{"compound": "AgCuSc", "space_group": "P4/mmm, no. 123", "method": "r²SCAN", "wavelength of the reflectance dip [nm]": 700, "reflectance R(λ_dip) [%]": 45}
{"compound": "AsAuSn3", "space_group": "C2/m, no. 12", "method": "r2SCAN+rVV10", "wavelength of the reflectance dip [nm]": 450, "reflectance R(λ_dip) [%]": 51}
{"compound": "Ga3GeRh2Sc3", "space_group": "P-62m, no. 189", "method": "r²SCAN", "wavelength of the reflectance dip [nm]": 400, "reflectance R(λ_dip) [%]": 49}
{"compound": "In3LaRhZn", "space_group": "Pmma, no. 51", "method": "r²SCAN", "wavelength of the reflectance dip [nm]": 410, "reflectance R(λ_dip) [%]": 47}
{"compound": "AgCa5Sn4", "space_group": "P4/mmm, no. 123", "method": "r²SCAN", "wavelength of the reflectance dip [nm]": 460, "reflectance R(λ_dip) [%]": 39}
{"compound": "YScRuRh", "space_group": "P4mm", "method": "r²SCAN", "wavelength of the reflectance dip [nm]": 430, "reflectance R(λ_dip) [%]": 36}
{"compound": "Al4Au3InLa2", "space_group": "P-4m2, no. 115", "method": "r²SCAN", "wavelength of the reflectance dip [nm]": 600, "reflectance R(λ_dip) [%]": 49}
{"compound": "Ca4In3Mg", "space_group": "R-3m, no. 166", "method": "r²SCAN", "wavelength of the reflectance dip [nm]": 610, "reflectance R(λ_dip) [%]": 52}
{"compound": "HfIrNi", "space_group": "P63/mmc, no. 194", "method": "r²SCAN", "wavelength of the reflectance dip [nm]": 430, "reflectance R(λ_dip) [%]": 44}
{"compound": "AlCa2Ir", "space_group": "R3m, no. 160", "method": "r2SCAN+rVV10", "wavelength of the reflectance dip [nm]": 610, "reflectance R(λ_dip) [%]": 36}
{"compound": "NbSiZr", "space_group": "Pnma, no. 62", "method": "r²SCAN", "wavelength of the reflectance dip [nm]": 400, "reflectance R(λ_dip) [%]": 45}
{"compound": "Ir2Sr2Zn", "space_group": "Immm, no. 71", "method": "r²SCAN", "wavelength of the reflectance dip [nm]": 440, "reflectance R(λ_dip) [%]": 42}
{"compound": "Sc3NiIr2", "space_group": "Cmmm", "method": "r²SCAN", "wavelength of the reflectance dip [nm]": 420, "reflectance R(λ_dip) [%]": 31}
{"compound": "AsNRuTh", "space_group": "P4/nmm, no. 129", "method": "r²SCAN", "wavelength of the reflectance dip [nm]": 480, "reflectance R(λ_dip) [%]": 36}
{"compound": "Au4BaMg2Y", "space_group": "R-3m, no. 166", "method": "r²SCAN", "wavelength of the reflectance dip [nm]": 410, "reflectance R(λ_dip) [%]": 36}
{"compound": "Ag3Ga", "space_group": "Pmmn, no. 59", "method": "r²SCAN", "wavelength of the reflectance dip [nm]": 490, "reflectance R(λ_dip) [%]": 59}
{"compound": "C49 HfSi2", "space_group": "Cmcm", "method": "r²SCAN", "wavelength of the reflectance dip [nm]": 390, "reflectance R(λ_dip) [%]": 50}
{"compound": "CaN2Re", "space_group": "P4/mmm, no. 123", "method": "r²SCAN", "wavelength of the reflectance dip [nm]": 690, "reflectance R(λ_dip) [%]": 46}
{"compound": "MgPPt2", "space_group": "Pnma, no. 62", "method": "r²SCAN", "wavelength of the reflectance dip [nm]": 560, "reflectance R(λ_dip) [%]": 40}
{"compound": "BEuN2", "space_group": "R-3c, no. 167", "method": "r²SCAN", "wavelength of the reflectance dip [nm]": 450, "reflectance R(λ_dip) [%]": 9}
{"compound": "Hf6BSb2", "space_group": "P-62m", "method": "r²SCAN", "wavelength of the reflectance dip [nm]": 390, "reflectance R(λ_dip) [%]": 38}
{"compound": "AgBHf", "space_group": "Cmcm, no. 63", "method": "r²SCAN", "wavelength of the reflectance dip [nm]": 460, "reflectance R(λ_dip) [%]": 42}
{"compound": "elemental thallium", "space_group": "Fm-3m, no. 225", "method": "r²SCAN", "wavelength of the reflectance dip [nm]": 520, "reflectance R(λ_dip) [%]": 72}
{"compound": "CoPtTi2", "space_group": "P4/mmm, no. 123", "method": "r²SCAN", "wavelength of the reflectance dip [nm]": 480, "reflectance R(λ_dip) [%]": 47}